Simulation summary

Compound; Symmetry; Case; Method; Remark; Hf-177 isotropic HFCC [MHz]; ¹⁷⁷Hf anisotropic hyperfine parameter b (A∥ = a + 2b) [MHz]
hafnium dioxide (HfO2); Pca2_1; tantalum-for-hafnium substitution paired with a nitrogen-for-oxygen substitution (TaHf–NO), charge +1, spin 1/2, on the O site with 3 Hf at a mean 2.10 Å, about C1 symmetry, nucleus: Hf with 6 O at 2.03 to 2.24 Å and 1 N at 2.25 Å, 2.25 Å from the atom with the most spin; HSE06 hybrid DFT; "hardly checked against measurements for such a metal; the electron may be partly the host's own; the isotropic part lacks core polarization"; -14.8; -0.58